CF adsorbed on bare Ru(0001), coverage 0.99 per nm², intact; r2SCAN+rVV10 (remark: this method missed its lab check); binding energy to the surface (negative if bound) -5.52 eV
(CH3)3SiCl adsorbed on bare Al(111), adsorbed as the whole molecule, 0.91 per square nanometre; vdW-DF2 (remark: the same calculation in r2SCAN+rVV10 missed its lab check); binding energy to the surface (negative if bound) -0.38 eV
trifluoroacetylacetone (enol) adsorbed on TiN(111), with a full layer of NH in the places of the next N, adsorbed as the whole molecule, 1.08 per square nanometre; vdW-DF2 (remark: not checked against measurements; an idealized termination); binding energy to the surface (negative if bound) -0.67 eV
CoCp2 adsorbed on bare α-Al2O3(0001), coverage 0.73 per nm², intact; ωB97M-V//r2SCAN+rVV10 (remark: not checked against measurements; partly dissociated, with a bond stretched by over 18%; a dense layer's value rather than a lone molecule's); binding energy to the surface (negative if bound) -1.68 eV
1-methoxy-2-methyl-2-propanol adsorbed on α-cristobalite SiO2(101) with 4.9 single silanols per nm², coverage 0.61 per nm², intact; r2SCAN+rVV10 (remark: this method missed its lab check); binding energy to the surface (negative if bound) -1.11 eV
MoO₂I adsorbed on the Mo (321) facet; optB88-vdW//rev-vdW-DF2 (remark: the same calculation in rev-vdW-DF2 missed its lab check; some starts fell apart, so it may be short-lived); ΔE_ads (negative for stable adsorption) -6.77 eV; E_f (vs. Mo(s), HI(g), H₂O(g), H₂(g)) -5.33 eV
AlCl2I adsorbed on Al-terminated Al3Ti(110); RPBE//rev-vdW-DF2 (remark: the same calculation in rev-vdW-DF2 missed its lab check); ΔE_ads (negative for stable adsorption) -1.26 eV; E_f (vs. Al(s), HCl(g), HI(g), H₂(g)) -4.07 eV
MoCl₅/H(1 ML, fcc)/Co(0001), adsorbed as the whole molecule, 1.19 per square nanometre; r2SCAN+rVV10 (remark: not checked against measurements; partly dissociated, with a bond stretched by over 18%); binding energy to the surface (negative if bound) -0.93 eV
cyclo[CH₂CH₂CH₂CH₂CHCH]* on W(110); rev-vdW-DF2 (remark: this method missed its lab check); ΔE_ads (negative for stable adsorption) -1.85 eV; ΔE_form (ref. CH₄(g) and H₂(g)) 3.38 eV
NH₃ on a fluorinated bixbyite Y₂O₃(111) slab with 3.1 F in bridging sites per nm², adsorbed as the whole molecule, 0.52 per square nanometre; RPA@PBEsol//r2SCAN+rVV10 (remark: not checked against measurements); binding energy to the surface (negative if bound) -0.97 eV
BH2OC(CF3)(CHC(CF3)(O)) adsorbed on Ir(111); rev-vdW-DF2 (remark: this method missed its lab check; a bond is so stretched that an adsorbate may be little more than its pieces; some starts fell apart, so it may be short-lived); ΔE_ads (negative for stable adsorption) -1.99 eV; ΔEf (references: BH₃(g), H₂O(g), CH₄(g), HF(g), H₂(g)) 6.19 eV
HI adsorbed on the Cu (111) facet; r2SCAN+rVV10//rev-vdW-DF2 (remark: the same calculation in rev-vdW-DF2 missed its lab check); ΔE_ads (negative for stable adsorption) -0.46 eV
Ta(NMe2)5 adsorbed on chlorinated rutile TiO2(110), with 2.6 terminal Cl and 2.6 bridging Cl per nm², coverage 0.87 per nm², intact; RPBE-D3//r2SCAN+rVV10 (remark: not checked against measurements; the gap nearly closes, so it's sensitive to the cell and method; depends on the slab's thickness); binding energy to the surface (negative if bound) -1.28 eV
SiH₂Cl₂/Ge(100)-(2×1) with OH and H on opposite ends of each dimer and every OH on the same side of the row, adsorbed as the whole molecule, 0.78 per square nanometre; rev-vdW-DF2//r2SCAN+rVV10 (remark: not checked against measurements; at best metastable, as a reacted form is lower in r2SCAN+rVV10); binding energy to the surface (negative if bound) -0.52 eV
Hf(OiPr)4 adsorbed on Si(100)-(2×1), with one OH and one H on each dimer, and every OH on the same side of the row, coverage 0.42 per nm², intact; r2SCAN+rVV10 in VASP (remark: not checked against measurements; counts from the monomer, though the vapour can be largely dimers); binding energy to the surface (negative if bound) -1.50 eV
C₂H₂ adsorbed on hydroxylated monoclinic HfO₂(1̄11) with 2.3 × 10¹⁴ terminal and 2.3 × 10¹⁴ bridging OH per cm², adsorbed as the whole molecule, 0.76 per square nanometre; r2SCAN+rVV10 (remark: not checked against measurements; a bond of the surface opens); binding energy to the surface (negative if bound) -0.72 eV